DFT results

crystal, symmetry, functional, remark, heat of formation [eV per atom]
Ti2Zn3Rh3, R-3m, rMS-RPBEl, doubtful: it includes the strain energy of another functional's geometry, -0.44
Co3Ni3Pt2 intermetallic, "R3m, No. 160", DFT (r2SCAN), -, -0.01
MgMnSi (magnesium manganese silicide), "P4/nmm, No. 129", hybrid DFT (HSE06), doubtful, -0.14
MoNi2Zn intermetallic, "P4/mmm, No. 123", rMS-RPBEl, doubtful: it includes the strain energy of another functional's geometry, -0.13
Sn2GeSe3, "C2/c, No. 15", DFT-PBEsol, -, -0.37
CdHg2Te3 (cadmium mercury telluride), "Cmc21, No. 36", PET-MAD-S 1.6+D3(BJ) (machine-learned potential), -, -0.30
NiCo2GeSi2, "P4/mmm, No. 123", DFT (r2SCAN), -, -0.15
Sn3Hf3S2Se10, "Cm, No. 8", SevenNet-l3i5 (machine-learned potential), doubtful: it includes the strain energy of another functional's geometry, -0.85
Na2Sb2SeS3, "C2/m, No. 12", hybrid DFT (HSE06), -, -0.66
MgCd2Sc6In3 intermetallic, "C2/m, No. 12", hybrid DFT (HSE06), -, -0.40
Rh2ZnCoBi8, I4/mmm, hybrid DFT (HSE06), -, -0.03
AgHg2GaSe2S2, P1, rVV10, doubtful: it includes the strain energy of another functional's geometry, -0.30